First-principles data

crystal; symmetry; case; theory; result
Zr9S2; I41/amd; at 300 K; r²SCAN; "cubic force at classical thermal amplitudes (% of harmonic) 15; percentage contribution of four-phonon processes to the scattering of heat-carrying phonons 3; percentage contribution of tunneling to thermal conductivity 9"
Sr2(CN2)Cl2; C2/m; conduction electrons; r²SCAN + SOC; "Seebeck coefficient S at T = 900 K and doping concentration 1e+18 cm⁻³ -586 μV/K; Seebeck coefficient S at T = 900 K and doping concentration 1e+19 cm⁻³ -390 μV/K; Seebeck coefficient S at T = 900 K and doping concentration 1e+20 cm⁻³ -217 μV/K; Seebeck coefficient S at T = 900 K and doping concentration 1e+21 cm⁻³ -126 μV/K"